Ga at the Cu/SiO2 coincidence phase boundary, (111) plane of Cu against the O-terminated (0001) plane of α-quartz SiO2, A = 0.66 nm² per solute, coincidence lattice of 4:1 surface meshes, azimuthal rotation 0°, SiO2 strained by 2.8% and 2.8%
functional: r2SCAN
remark: not checked against measurements; an idealized interface, with no sites tried inside the SiO2; the conductor would break within itself first; the bare oxygen-rich face may have a lower form
solute segregation energy to the free Cu fracture surface relative to a substitutional site in bulk Cu (negative if bound): -0.55 eV